[mBEEF] In4NAs3 (Amm2, #38): DOS within ~0.2 eV of EF = 0.111 states/eV per atom
[HSE06] VSn (R-3m, #166): DOS within ~0.2 eV of EF = 0.601 states/eV per atom, average Fermi velocity = 5.155 10⁵ m/s
[LDA] LaPtSb (I41md, #109): DOS within ~0.2 eV of EF = 0.567 states/eV per atom
[OFR2] Sr2NbO4 (I4/mmm, #139), +2% uniaxial strain along [110], other dimensions held: DOS within ~0.2 eV of EF = 0.428 states/eV per atom, energy relative to the unstrained structure = 3.451 meV per atom, stress along the uniaxial loading direction (positive for tension) = 3.937 GPa
[PBEsol] Ba2As (I4/mmm, #139), +3% biaxial strain in the (100) plane, other dimensions held: DOS within ~0.2 eV of EF = 0.649 states/eV per atom, energy relative to the unstrained structure = 15.96 meV per atom, half-trace of the in-plane stress tensor (compression negative) = 2.189 GPa
[rSCAN] BaAuAs (P-6m2, #187): DOS within ~0.2 eV of EF = 0.100 states/eV per atom
[HSE06] CaGa3Al4 (P4/mmm, #123), on the lattice of SrGa3Al4: DOS within ~0.2 eV of EF = 0.232 states/eV per atom
[AM05] VNb2CN2 (Amm2, #38): DOS within ~0.2 eV of EF = 0.502 states/eV per atom
[OFR2] V5Mo2 (I4/mmm, #139), on the lattice of Ta5Mo2: DOS within ~0.2 eV of EF = 1.702 states/eV per atom
[r²SCAN] MgLa2YN (P4/mmm, #123), on the lattice of MgLa2InN: DOS within ~0.2 eV of EF = 1.039 states/eV per atom
[HISS] LaCo3Pd2 (Cmmm, #65), -3% uniaxial strain along [010], other dimensions held: DOS within ~0.2 eV of EF = 0.281 states/eV per atom, DOS spin polarization near EF = -8.83 %, maximum local spin moment = 2.217 μB, energy relative to the unstrained structure = 8.309 meV per atom, stress along the uniaxial loading direction (positive for tension) = -5.158 GPa
[PBEsol] PtNi2Cu3 (P-6m2, #187): DOS within ~0.2 eV of EF = 0.784 states/eV per atom, shear modulus (VRH average) = 79.12 GPa, aggregate Young's modulus Y (VRH) = 210.5 GPa, c11 = 358.8 GPa, c12 = 164.4 GPa, c13 = 119.7 GPa
[r2SCAN+rVV10] ordered SnSe1.5Te0.5 (P3m1, #156): DOS within ~0.2 eV of EF = 0.164 states/eV per atom
[optB86b-vdW] Al3Zn2Sn (P4/mmm, #123): DOS within ~0.2 eV of EF = 0.434 states/eV per atom
[GAM] Ta2RuCu (Cmmm, #65): DOS within ~0.2 eV of EF = 0.752 states/eV per atom, average Fermi velocity = 4.233 10⁵ m/s
[LDA] HfPt2Si2 (I4/mmm, #139): DOS within ~0.2 eV of EF = 0.622 states/eV per atom